r²SCAN+rVV10 gives Ag2CdGeSe2S2 (space group C2, no. 5) a computed band gap of 0.67 eV.
DFT-r2SCAN gives BiInSeS2 (space group Pnma, no. 62) a density of 6.06 g/cm³, an energy above competing phases of 14 meV/atom and a cohesive energy of 3.21 eV/atom.
DFT-HSE06 predicts that Ra3Er2O5I2 (space group I4/mmm, no. 139) (remark: 4f levels left out) has a computed band gap of 5.06 eV.
r²SCANh gives ScNb(PO4)2(SO4) (space group Cc, no. 9) a computed least direct gap of 3.95 eV, a computed band gap with spin-orbit coupling of 3.94 eV, a density of 2.86 g/cm³ and an energy above competing phases of 31 meV/atom.
DFT-PBEsol predicts that Hf24MnSi15 (space group Imm2, no. 44) (remark: the magnetic order is undecided) has a magnetic moment of 0.00 μB/atom.
DFT-r2SCAN gives Ti6O2N3 (space group C2/m, no. 12) a surface energy of the lowest termination of the easiest face of 1.49 J/m² and a work function of the lowest termination of the easiest face of 2.66 eV.
DFT (LDA) predicts that Pt2Ge5 (space group C2/c, no. 15) has a volume of 17.2 Å³/atom.
DFT-r2SCAN predicts that a L21 Fe2TiAl(311) slab has a surface energy of 2.15 J/m2.
r²SCAN+rVV10 gives ZnAlPSe (space group Pmn21, no. 31) a volume of 21.3 Å³/atom.
r²SCAN+rVV10 predicts that Sr3CdO4 (space group Cmmm) has a bulk modulus of 106 GPa.
DFT (LDA) predicts that CaHf(BO3)2 (space group R-3) has a formation energy of -3.27 eV/atom.
PET-MAD, on structures that it relaxed and DFT didn't gives a Ni2TiSn(110) slab (space group Fm-3m, no. 225) (remark: on (110), with the saddle 0.48 eV below the gas) a barrier to splitting gaseous H2O by a learned potential, which relaxed the structures of 0.00 eV.